DFT results

HI* → H* + I* on CO-precovered Mo(110) (12.5 CO/nm²), cell cross-section 1.12 nm^2 by rev-vdW-DF2 (remark: the saddle is mainly another motion than the bond's breaking) -> breaking I-H bond distance at the TS 1.66 Å, abs(ν_imag) at the TS, rigid slab 501 cm⁻¹, net QTAIM charge on the adsorbate in the transition state 0.21 e, ZPVE correction to the forward barrier height 0.00 eV
the reaction HI* → H* + I* on Ru(0001) precovered with 2.5 acac per nm², 1.59 nm² cell, acac: acetylacetonate by rev-vdW-DF2 (remark: the layer rearranges into a higher form than its reference, and a lower one may exist; a lower path, on which other bonds change too, may exist; the saddle is mainly another motion than the bond's breaking) -> breaking I-H bond distance at the TS 1.76 Å, abs(ν_imag) at the TS, rigid slab 600 cm⁻¹, net QTAIM charge on the adsorbate in the transition state 0.00 e, ZPVE correction to the forward barrier height -0.06 eV